Computed values

GeNaSb (P63mc) by MS-PBEl (remark: doubtful: it includes the strain energy of another functional's geometry) → ΔEf -0.2 eV atom⁻¹
BaCd6N6Sr2 (P-31m) by PET-MAD-S 1.6 (machine-learned potential) → ΔEf -0.1 eV atom⁻¹
La3RhZn3SnGe (P-6) by MS-PBEl (remark: doubtful: it includes the strain energy of another functional's geometry) → ΔEf -0.7 eV atom⁻¹
MgNa4Se6Si2 (C2) by DFT (PBEsol) → ΔEf -1.0 eV atom⁻¹
PoHgSe2 (C2/m) by r2SCAN+D3(BJ) → ΔEf -0.2 eV atom⁻¹
NiTi (Pnma) by PET-OMat-S (machine-learned potential) → ΔEf -0.4 eV atom⁻¹ [measured: NiTi (phase not stated): formation enthalpy -15.9 kcal/mol (298 K)]
Cu2MnS4Si (I-42m) by HSE06 hybrid DFT (remark: doubtful: it includes the strain energy of another functional's geometry) → ΔEf -0.7 eV atom⁻¹
Mg3Pd2PtY3 (P-62m) by HSE06 hybrid DFT (remark: doubtful: it includes the strain energy of another functional's geometry) → ΔEf -0.9 eV atom⁻¹
La4N2O3 (C2/m) by DFT (PBEsol) → ΔEf -2.5 eV atom⁻¹
Rh2RuTa (Cmcm) by SOGGA → ΔEf -0.5 eV atom⁻¹
Mo2Pt5Rh2 (C2/m) by DFT-LDA (remark: doubtful: it includes the strain energy of another functional's geometry) → ΔEf -0.3 eV atom⁻¹
Mo3Re2S10 (Cm), sheet, 1 layer by HSE06+D3(BJ) (remark: doubtful: it includes the strain energy of another functional's geometry) → ΔEf -0.7 eV atom⁻¹
AgPSe (Pnma) by DFT-LDA (remark: doubtful: it includes the strain energy of another functional's geometry) → ΔEf 0.0 eV atom⁻¹
Au2Ag7Ga2 (C2/m) by DFT-LDA (remark: doubtful: it includes the strain energy of another functional's geometry) → ΔEf 0.0 eV atom⁻¹
AgPd3Ti2 (P4/mmm) by mBEEF (remark: doubtful: it includes the strain energy of another functional's geometry) → ΔEf -0.5 eV atom⁻¹
Ag2Se2SnTe (Cmc21) by DFT (PBEsol) → ΔEf -0.1 eV atom⁻¹